DFT results

Within r2SCAN+rVV10, a gain peak (mostly the O-H stretch of weakly hydrogen-bonded OH bonded to Si; the lower in wavenumber of 2 such) in the infrared difference spectrum (after less before, reacting groups only, field normal to the surface, 20 cm-1 line width) of the step O-H* + Si(nPr)Cl3 → O-Si(nPr)Cl2* + HCl on alpha-cristobalite SiO2 (101) surface carrying 4.9 × 10¹⁴ single silanols/cm² (1.6 nm² per periodic cell) (remark: such values missed their lab check in r2SCAN+rVV10; the product may have lower forms) is found to have a harmonic normal-mode frequency of 3733 cm-1.
Within rev-vdW-DF2, the band of the Si-Cl stretch of Cl bonded to Si (one mode per cell) at the reacting site after the step SiH3Cl(g) → SiH2Cl* + H* (at the two atoms of one dimer (bare Si and bare Si)) on bare silicon (001) surface with a 2×1 reconstruction (2.4 nm² per periodic cell) (remark: the product may have lower forms) is found to have a harmonic normal-mode frequency of 498 cm-1.